Computed values

## gas-phase ion-pair formation e⁻ + GeH3Me → GeH3⁺ + CH3⁻ + e⁻
ωB97M-V//ωB97X-D3(BJ) results
remark: not checked against measurements
0 K thermochemical threshold energy: 11.15 eV

## α-Si3N4, point defect Ca_{Si}, substitutional on Wyckoff letter c (multiplicity 6), nitrogen coordination number 4, mean neighbour distance 1.74 Å
r2SCAN with HSE06 band edges + a polaron self-interaction correction results
remark: such peaks were too low in GaN
emission maximum assuming radiative electron capture by a center of charge -1: 2.14 eV

## clean Co(0001), reaction MoCl5 → MoCl4* + Cl* (dissociative adsorption), surface supercell of 0.84 nm²
rev-vdW-DF2//r2SCAN+rVV10 results
remark: r2SCAN+rVV10 missed its lab check on barriers; a higher saddle may lie on the way; a lower path may exist; its electronic state is in doubt; the saddle covers only a later part of the step; the saddle may be that of another motion
energy barrier measured from the start of the path: 0.03 eV
ΔE_TS with reactants at infinite separation as reference: -4.04 eV
backward reaction barrier: 0.28 eV
overall barrier height, largest energy difference between any state and a later, higher one: 0.03 eV

## gas-phase ion-pair formation e⁻ + SnCl2(PMe3) → SnCl2⁻ + PMe3⁺ + e⁻
r2SCAN-D4//ωB97X-D3(BJ) results
remark: not checked against measurements
0 K thermochemical threshold energy: 7.03 eV

## bare Si(100) p(2×2) surface with tilted dimers, N atom (in C6H16NSi; bonded to 2 C and Si, and to Si of the surface) of reacted SiH3(NiPr2) (split into C6H16NSi (on Si) and H (on Si)), coverage 0.85 × 10¹⁴ cm⁻²
HSE06 ΔSCF on r2SCAN+rVV10 geometries results
remark: not checked against measurements; other products may be lower
chemical shift of the nitrogen 1s binding energy relative to nitrogen bound to 2 C and Si in SiH3(NiPr2) vapour: 1.45 eV

## Al-doped 3C-SiC (F-43m) with 3.12% of the Si sites substituted (1.5×10²¹ cm⁻³), periodic neutral impurities, r2SCAN lattice of the undoped host, spin-orbit coupling neglected
DFT-r2SCAN results
remark: the same calculation in HSE06 missed its lab check
optical mass m_opt of the pristine host in the rigid-band approximation (RBA) at equivalent hole doping: 0.711 m_e
unscreened plasma frequency ħω_p (rigid-band model of the undoped host, same hole density): 1.71 eV

## gas-phase ion-pair formation e⁻ + InH2(tBu) → InH2⁻ + tBu⁺ + e⁻
CCSD(T)//ωB97X-D3(BJ) results
remark: not checked against measurements
0 K thermochemical threshold energy: 7.69 eV

## gaseous AlH(NiPr2)⁺, singlet, cation of: (diisopropylamido)hydridoaluminium
ωB97X-D3(BJ) results
Hirshfeld charge on Al: 0.73 e
Hirshfeld atomic charge of the terminal H on the Al centre: -0.07 e
Hirshfeld charge on the diisopropylamido ligand: 0.34 e

## hydrogen interstitial (H_i) in a-In-Ga-Zn-O with In:Ga:Zn = 10:1:1
DD-PBE0 results
remark: a learned potential made the glass; not checked against measurements
standard deviation across samples of the (+1/-1) charge transition level, using the most stable site for each charge state (hydride only for charge -1): 0.11 eV

## CH3CH(C)NCHCNC* dissociation into CH3CH(C)NCHC* and CN* on Ni(111)
RPBE//rev-vdW-DF2 results
remark: not checked against measurements
ΔE_rxn (species adsorbed separately): -0.54 eV

## P interstitial in a-TaN, largest-void insertion with ionic relaxation, mean of the per-site values
RPBE on r2SCAN geometries results
remark: the same calculation in r2SCAN missed its lab check; a learned potential made the glass; the glass settled further at some sites; single hops understate the barrier to diffusion
migration barrier of the lowest-energy single hop, relative to its starting site: 1.54 eV
insertion energy at the transition state of the easiest hop, with respect to bulk P: 1.90 eV

## low-density amorphous InGaZnO4 (5.53 g/cm³), In atom (neighbours O at 2.05, 2.15, 2.17 and 2.21 Å; H at 1.81 Å; nearest metal Zn at 3.20 Å; 1.81 Å from the defect) at an O vacancy holding one H (charge +1; as H on metal; the missing O was bonded to 2 In and 1 Zn; nearest metals In at 1.9 Å, In at 2.0 Å, In at 3.2 Å, Zn at 3.4 Å and In at 3.4 Å)
DFT-r2SCAN results
remark: such values missed their lab check, which had only other elements; a learned potential made the glass; includes a lasting rearrangement of the glass
¹¹⁵In NQCC (C_Q): -181 MHz
η_Q: 0.36

## CH3NH2* dissociation into CH3* and NH2* on Ru(10-15)
rev-vdW-DF2 results
remark: not checked against measurements
ΔE_rxn (species adsorbed separately): -0.94 eV

## reaction MoCp2(NH)* + H* → MoCp(NH)* + CpH* on Mo/N-terminated β-Mo2N(001)
harmonic transition-state theory on RPBE//rev-vdW-DF2 results
remark: a lower path, on which other bonds change too, may exist
log10(k_rev/s⁻¹) at 300 °C, per site at unit coverages: -7.6

## AlH2(Me-amd) adsorbed on Al/Rh-terminated RhAl(110), Me-amd: N,N'-dimethylacetamidinate
optB88-vdW//rev-vdW-DF2 results
remark: the same calculation in rev-vdW-DF2 missed its lab check
adsorption energy (negative values indicate binding): -3.26 eV
energy of formation from Al(s), CH4(g), NH3(g) and H2(g): 0.58 eV

## monoclinic HfO2, point defect Nb_{Hf}, in the q = +1 charge state
DFT-r2SCAN results
remark: such values missed their lab check
initial-state chemical shift of the oxygen 1s binding energy for one atom 1.9 Å from the centre of the defect, referenced to the perfect lattice: 0.94 eV
initial-state chemical shift of the oxygen 1s binding energy for one atom 2.0 Å from the centre of the defect, referenced to the perfect lattice: 0.73 eV
initial-state E_B(defective) − E_B(pristine) for O 1s, averaged over 3 atoms 2.1 Å from the defect center: 0.54 eV
initial-state O 1s core-level binding-energy shift relative to the perfect crystal (single atom 2.2 Å from the defect center, lower value of the 2 inequivalent sites at that distance): 0.24 eV
initial-state O 1s core-level binding energy shift relative to the pristine crystal for an atom 2.2 Å from the defect center (higher value of 2 inequivalent site types at that distance): 0.45 eV
initial-state chemical shift of the oxygen 1s binding energy for one atom 3.6 Å from the centre of the defect, referenced to the perfect lattice: 0.16 eV

## SiH3SiHSiH3 on the mixed nickel/silicon-terminated NiSi (111) surface
rev-vdW-DF2 results
shortest Si-Si bond length at the adsorbate/surface interface: 2.35 angstrom
maximum Si–H bond distance in the adsorbate: 1.50 angstrom
r(Si–Si) within the adsorbate: 2.35 angstrom

## adsorbed Ta(CH3O) on Al-terminated Al3Ta(110)
optB88-vdW//rev-vdW-DF2 results
remark: the same calculation in rev-vdW-DF2 missed its lab check
energy of formation from Ta(s), CH4(g), H2O(g) and H2(g): 1.04 eV

## a-In–Ga–Zn–O with cation ratio In:Ga:Zn = 1:2:1, In atom (bonded to 6 O; 3.76 Å from the defect) at an O vacancy holding one H (charge +1; as H on metal; the missing O was bonded to 3 Ga; nearest metals Ga at 1.9 Å, Ga at 2.3 Å, Ga at 2.3 Å, Zn at 2.5 Å and Ga at 3.4 Å)
DFT-r2SCAN results
remark: such values missed their lab check, which had only other elements; a learned potential made the glass
¹¹⁵In NQCC (C_Q): 201 MHz
η_Q: 0.38

## an extra W atom in amorphous Ta75Si25, relaxed from the largest voids, mean over sites
RPBE on r2SCAN geometries results
remark: the same calculation in r2SCAN missed its lab check; a learned potential made the glass; single hops understate the barrier to diffusion
migration barrier of the lowest-energy single hop, relative to its starting site: 1.35 eV
insertion energy at the transition state of the easiest hop, with respect to bulk W: 2.73 eV

## clean Mo(110), reaction [C6H5N]H* + Mo(NMe2)4 → [C6H5N]Mo(NMe2)3* + HNMe2 (Mo(NMe2)4 = tetrakis(dimethylamido)molybdenum) at a full inhibitor layer of aniline (bound by aniline → C6H6N* + ½ H2; 2.6 per nm²), less one molecule per cell,, 1.54 nm² surface unit cell, gas-phase pressure of 10 Pa
transition-state theory on optB88-vdW//r2SCAN+rVV10 results
remark: not checked against measurements; an unconfirmed saddle; its electronic state is in doubt; with estimated vibrations
activation energy for reaction out of the adsorbed state from the Arrhenius equation at 250 °C: 0.21 eV
log10[k(250 °C)/s⁻¹] for the adsorbed precursor state reacting: 7.4

## wurtzite ZnO (P6_3mc), (V_{O}–V_{Zn}) defect complex, charge +1, spin 1/2, about C1 symmetry, nucleus: O with 3 Zn at 1.99 to 2.00 Å, with the most spin
DD-PBE0 on HSE06 geometries results
a_iso(¹⁷O): -51.9 MHz
anisotropic ¹⁷O hyperfine coupling constant b (A∥ = a + 2b): -122 MHz
C_Q(¹⁷O): -12.7 MHz
spin density integrated over the atom's Voronoi cell: 0.831 electrons

## gas-phase dissociative ionization e⁻ + ZnMe2(NH3) → ZnMe2 + NH3⁺ + 2 e⁻
r2SCAN-D4//ωB97X-D3(BJ) results
remark: not checked against measurements
0 K thermochemical threshold energy: 10.22 eV

## α-Al2O3 (R-3c), point defect Fe_{i}, charge +1, spin 3/2, about Ci symmetry, nucleus: O with 4 Al at 1.88 to 2.04 Å and 1 Fe at 2.06 Å, 2.06 Å from the atom with the most spin, mean of 4 alike
r2SCAN on HSE06 geometries results
remark: in a test radical the isotropic part was over 25% off the all-electron value
a_iso(¹⁷O): -14.4 MHz
anisotropic ¹⁷O hyperfine coupling constant b (A∥ = a + 2b): -2.54 MHz

## gas-phase dissociation SnH(NMe2)2 → SnH(NMe2) + NMe2
PBE0-D3(BJ)//ωB97X-D3(BJ) results
remark: not checked against measurements
bond dissociation energy D_0: 0.98 eV

## Y-doped InGaZnO4 (R3m, 25% of Zn sites substituted, 3.1×10²¹ cm⁻³), layered Ga/Zn ordering, periodically repeated neutral impurities, r2SCAN lattice of the pure host crystal, spin-orbit coupling not included
DFT-r2SCAN results
remark: the same calculation in HSE06 missed its lab check
Burstein–Moss shift of the undoped host at the same electron concentration in the rigid-band approximation: 1.984 eV
electron optical mass (pristine host, rigid-band model, same carrier concentration): 0.659 m_e
ħω_p (unscreened, undoped host in the RBA, equal electron density): 2.53 eV

## monoclinic P21/c HfO2 with 6.25% cation-site In doping and 1.56% of O sites vacant for charge compensation, on a (001) polar-phase template at +2% epitaxial strain, in its own energetically favored orientation, one Hf30In2O63 quasirandom configuration
r2SCAN+rVV10 results
remark: not checked against measurements
shortest pseudocubic lattice parameter: 5.122 angstrom
b_pc (a_pc ≤ b_pc ≤ c_pc): 5.129 angstrom
length of the longest pseudocubic cell edge: 5.337 angstrom

## intermediate in the aqueous cleavage of the Si-O bond of Si(CH3)2(OH)-OSi(OH)3 (a cluster model of a low-k organosilicate) by water (helped by H3PO4), 3 further explicit waters, etchant at 1 mol/L, associative path; at this point: adduct
B3LYP-D4/C-PCM results
internuclear distance of the scissile Si–O bond to the leaving group: 2.005 angstrom

## ZnF2(110), reaction Zn(py)* + pyridine(g) → Zn(py)2* (py = pyridine) at a top Zn atom (originally bonded to 5 F), 1.65 nm² cell
r2SCAN+rVV10 results
remark: not checked against measurements; a state may be metastable
reaction energy of ligand uptake: -0.59 eV

## Mn at the Σ17 (410)[001] symmetric tilt grain boundary in fcc Cu, substituting for Cu, 1.26 solute atoms per nm²
DFT (LDA) results
local magnetic moment on the Mn solute: 3.82 μ_B

## intermediate in the aqueous cleavage of the B-O bond of [B(OH)3-OSiH3]⁻ (a cluster model of borosilicate glass) by OH⁻, 3 further explicit waters, etchant at 1 mol/L, dissociative path; at this point: with the bond broken and nothing in its place
ωB97M-V/SMD//B3LYP-D4 results
remark: continuum solvation is poor at so high a charge
IAO atomic charge at the B centre: 0.95 e
q_IAO(leaving O): -1.05 e

## gaseous COBr, name: bromooxocarbon
B2GP-PLYP-D3(BJ)//ωB97X-D3(BJ) results
adiabatic ionization potential: 8.28 eV